{"formula": "O_i in a-InGaZnO4 (quench rate 270 K/ps)", "case": "charge 0, as a peroxide ion, with O bonded to Zn at 2.00 Å, In at 2.09 Å, and O bonded to In at 2.12 Å, Zn at 2.27 Å, Zn at 2.32 Å", "xc": "r2SCAN", "remark": "a learned potential made the glass; the holes would rather be in the valence band", "O–O bond distance [Å]": 1.474, "maximum harmonic wavenumber ν̃_max of the defect atoms, host held fixed [cm-1]": 884, "mean Bader atomic charge QB of the specified O atoms [e]": -0.69}